Calculations on the reaction O-H* + Ti(OiPr)4 → O-Ti(OiPr)3* + iPrOH (first ligand exchange) on anatase TiO2(001) with a terminal hydroxyl coverage of 4.7 OH/nm² (1.28 nm² slab cell) with RPBE//r2SCAN+rVV10 (remark: r2SCAN+rVV10 missed its lab check on barriers; a barrierless path may exist; a lower path may exist) yield an activation barrier from the adsorbed state of 0.38 eV, an apparent activation energy (TS relative to the separated reactants) of 0.57 eV, a backward barrier from the adsorbed products of 0.04 eV and a max(E_j − E_i) over all states i and later states j of the reaction path, including the desorbed state of 0.57 eV.
Calculations on free-standing single layer of 1T-HfS2 with one adsorbed nickel atom with rev-vdW-DF2 (remark: its spin or shape changed in this method; such values missed their lab check) yield an E(2+/+) - E_VBM of -0.35 eV, an E_CBM - E(2+/+) of 1.57 eV and an ε(+2/+1) − E_vac of -6.86 eV.
Calculations on one impact of a neutral 5 eV H atom on amorphous Si3N4 with NH2 and NH (rearranged configuration) (incidence along the surface normal, impact parameter 1.12 Å with respect to N at 4.2 Å depth and 0.41 Å with respect to Si at 5.2 Å depth, surface temperature 0 K, depth counted downward from the top host atom) with r2SCAN molecular dynamics (remark: one trajectory, not a mean; a learned potential made the glass) yield a projectile–nearest-atom separation at 55.4 fs of 2.71 Å.
Calculations on 3-atom Ni nucleus on an Ag(111) substrate (most favorable adsorption geometry found, cluster unreacted with the surface) with RPBE (remark: the same calculation in r2SCAN+rVV10 missed its lab check) yield an energy gain per atom on clustering of isolated adatoms (positive if clustering is favourable) of 0.63 eV, a reaction energy for cluster(N) → cluster(N−1) + isolated adatom, all adsorbed of 1.22 eV, a formation energy per atom relative to the bulk metal of 1.45 eV and an E_b/n relative to isolated gas-phase atoms (positive = bound) of 2.68 eV.
With PBE0-D3(BJ)/SMD//B3LYP-D4 with no outer waters, we obtain for the aqueous conversion of [Ni(C2H8N2)(OH)(H2O)3]⁺ (octahedral, triplet, ligand bound by 2 amine N) to [Ni(C2H8N2)(OH)(H2O)]⁺ (square planar, singlet, ligand bound by 2 amine N) (balanced by liquid water; ligand, in any protonation state: ethylenediamine) (remark: not checked against measurements) a standard-state Gibbs free energy change (25 °C) of 37.0 kJ mol⁻¹.
With ωB97M-V//ωB97X-D3(BJ), we obtain for gaseous SiH2(NSi2H6) (name: (disilylamido)dihydridosilicon) a Si 3p AO contribution to the ionized MO (vertical ionization) of 60 %, a N 2p AO contribution to the ionized MO (vertical ionization) of 15 %, a Si 3s AO contribution to the ionized MO (vertical ionization) of 12 %, a H 1s AO contribution to the ionized MO (vertical ionization) of 11 % and a r.m.s. radius of the orbital that loses an electron on vertical ionisation of 1.8 Å.
With PBEsol, we obtain for O on N's site in a stack of monoclinic HfO2(010) between TiN(001) electrodes with 7.5 more O per nm² (in the interfacial atomic layer of the electrode at interface 1, 5 Ti nearest neighbours, areal density 9.4×10¹³ cm⁻²) (remark: one site in one model; only its sign was checked against measurements) a change in electron barrier height, ΔΦ_B,n (positive = higher EWF) of 0.00 eV.
With r2SCAN, we obtain for an O atom (bonded to 3 In at 2.08 to 2.18 Å) in a-In-Ga-O (cation ratio In:Ga = 1:1) (defect-free quenched configuration #1) (remark: such values missed their lab check; a learned potential made the glass) a ¹⁷O quadrupole coupling C_Q (eQV_zz/h) of 4.43 MHz and a η (EFG) of 0.33.